DFT results

PBEsol+U predicts that NaMnPO5 (No. 2) (under +4.5% shear between [001] and [010]) has a largest local magnetic moment (spin contribution) of 2.765 μ_B.